According to WC, Mg6Te5Se (C2/m) (-2.4% uniaxial deformation along [010]) has a hole eff. mass (directional harmonic avg.) of 0.302 m_e, a total energy per atom referenced to zero strain of 3.904 meV per atom and a uniaxial normal stress (compression negative) of -2.073 GPa.
According to r²SCAN+D3(BJ), C2H4O2SSe (Pc) (remark: doubtful) has a hole eff. mass (directional harmonic avg.) of 1.619 m_e.
According to mBEEF, ilmenite LN ([1-100] axis strained by +2.25%, remaining dimensions unchanged) (remark: doubtful) has a hole eff. mass (directional harmonic avg.) of 1.919 m_e.
According to DFT-PBEsol, PbHg2S3 (P3m1) (remark: doubtful) has a hole eff. mass (directional harmonic avg.) of 0.691 m_e.
At the DFT-PBEsol level, ordered ZnP0.5As1.5 (Cmc2_1) shows a hole eff. mass (directional harmonic avg.) of 0.119 m_e.
According to DFT-r2SCAN, La6BiSbS6 (Cm) has a hole eff. mass (directional harmonic avg.) of 0.448 m_e.
According to DFT-PBEsol, zincblende beryllium selenide (-1% equibiaxial strain in (111)) has a hole eff. mass (directional harmonic avg.) of 0.353 m_e, a total energy per atom referenced to zero strain of 2.136 meV per atom and a direction-averaged in-plane stress σip (positive for tension) of -1.966 GPa.
At the SCAN+rVV10 level, Cd2Be2SeTe3 (P3m1) shows a hole eff. mass (directional harmonic avg.) of 0.306 m_e.
At the TASK level, Li2Ge2Te3 (C2/m) shows a hole eff. mass (directional harmonic avg.) of 0.115 m_e.
According to r²SCAN+rVV10, Cd2Mg6S5Te3 (P3m1) (-0.5% equibiaxial strain in (0001)) has a hole eff. mass (directional harmonic avg.) of 0.375 m_e.
At the DFT-r2SCAN level, ordered CdS0.8Se0.2 (R3m) (+1% equibiaxial strain in (0001)) shows a hole eff. mass (directional harmonic avg.) of 0.394 m_e, a total energy per atom referenced to zero strain of 1.282 meV per atom and a direction-averaged in-plane stress σip (positive for tension) of 0.946 GPa.
At the DFT-r2SCAN level, CdSbS2Cl (C2/m) shows a hole eff. mass (directional harmonic avg.) of 1.092 m_e, a Hill-averaged shear modulus GH of 19.38 GPa, a VRH-averaged elastic modulus E of 48.60 GPa, a νH of 0.254 and a longitudinal wave velocity of the polycrystalline aggregate of 3.588 km/s.
According to AM05, tetragonal strontium tin oxide (-3.6% uniaxial deformation along [110]) (remark: doubtful) has a hole eff. mass (directional harmonic avg.) of 1.435 m_e.
At the GLLB-SC level, GeSeO (P31) shows a hole eff. mass (directional harmonic avg.) of 1.086 m_e.
According to rVV10, C7H3ClN2O2 (P-1) (P = 1.5 GPa) (remark: doubtful) has a hole eff. mass (directional harmonic avg.) of 3.107 m_e.
According to DFT-PBEsol, Mg6Zn4Se2TeS7 (Pm) has a hole eff. mass (directional harmonic avg.) of 0.513 m_e.
At the PBEsol+D3 level, Ag2ZnSiS4 (Pc) (P = 6 GPa) shows a hole eff. mass (directional harmonic avg.) of 0.799 m_e.
At the rVV10 level, C4Cl3CoO4Pb (R3) (lattice fixed to that of C4Cl3CoO4Ge) (remark: doubtful) shows a hole eff. mass (directional harmonic avg.) of 4.326 m_e.
According to r²SCAN+rVV10, FrAgSnCl2F4 (C2) (+0.8% equibiaxial strain in (001)) (remark: doubtful) has a hole eff. mass (directional harmonic avg.) of 6.109 m_e.
At the mBEEF level, BeCN2 (I-42d) (+1.5% biaxial strain parallel to (001), zero out-of-plane strain) shows a hole eff. mass (directional harmonic avg.) of 1.871 m_e, a total energy per atom referenced to zero strain of 1.464 meV per atom and a direction-averaged in-plane stress σip (positive for tension) of 2.561 GPa.
According to TASK, CoRh3P4S4 (R3) has a hole eff. mass (directional harmonic avg.) of 0.452 m_e.
According to DFT-r2SCAN, ordered In0.5Al0.5As (P3m1) has a hole eff. mass (directional harmonic avg.) of 0.193 m_e.
According to DFT-PBEsol, a freestanding sheet of ScAlCl6 (strained +3% along both in-plane axes) (remark: doubtful) has a hole eff. mass (directional harmonic avg.) of 2.393 m_e.
According to PBEsol+D3(BJ), Na3BrI2 (P1) (P1 order with 50% unlike pairs) (remark: doubtful) has a hole eff. mass (directional harmonic avg.) of 1.372 m_e.